First-principles data

Q: What does SG4 give for tetragonal CaHgGe in P4/nmm?
A: The volume is 23.4 A^3/atom.

Task: estimate the hybrid DFT (HSE06) result for a neutral Sb vacancy (5-fold site) in Ca2MgNi4Sb3 in P-4m2 (30-atom cell, from the pure elements) (remark: doubtful: it includes the strain energy of another functional's geometry).
Answer: formation enthalpy 3.54 eV

Q: What does hybrid DFT (HSE06) give for a substitutional iron impurity at the platinum site (FePt) in monoclinic Hf₂PtGe₂ in C2/m (dopant: Fe, 25%)?
A: The DOS near EF (about ±0.4 eV) is 0.323 states/eV per atom.

Task: estimate the PET-OMat-S (machine-learned potential) result for a neutral nickel monovacancy (VNi) in cubic LaScNi₄ in F4̄3m (24-atom simulation cell, with respect to the elemental phases).
Answer: formation enthalpy 1.58 eV

Task: estimate the MS-PBEl result for a substitutional lutetium impurity at the scandium site (LuSc) in orthorhombic SrSc₂O₄ in Cmcm (substitution level 1/12) (remark: doubtful: it includes the strain energy of another functional's geometry).
Answer: ΔE_sub 0.25 eV

Q: What does hybrid DFT (HSE06) give for trigonal Y₂Pt₄InGa in P3̄m1?
A: The calculated band gap is 0.00 eV.

Task: estimate the DFT (r2SCAN) result for a substitutional chlorine impurity at the oxygen site (ClO) in cubic BaNbO₃ (substitution level 1/24) (remark: doubtful).
Answer: DOS near EF (about ±0.4 eV) 0.291 states/eV per atom

Q: What does r2SCAN+D3(BJ) give for the (010) surface of HfNb2TiO8 in Cmm2 (10.1 Å film)?
A: The ionisation energy is 4.00 eV.

Task: estimate the DFT-PBEsol result for tetragonal Mn₂FeB₂ in P4/mbm.
Answer: incompressibility 271 GPa

Q: What does DFT (r2SCAN) give for the (010) surface of CuP4 in P21/c (9.7 Å film)?
A: The work function is 5.12 eV.

Task: estimate the r2SCAN+D3(BJ)-ATM result for a substitutional fluorine impurity at the oxygen site (FO) (site 2 of 2) in tetragonal Cs₄O₅At in I4 (substitution level 1/15).
Answer: DOS near EF (about ±0.4 eV) 0.198 states/eV per atom

Q: What does HISS give for monoclinic CaTl₂Br₄(100) surface in C2/m (18.3-Å-thick slab) (remark: doubtful: it includes the strain energy of another functional's geometry)?
A: The specific surface energy is 0.07 J/m².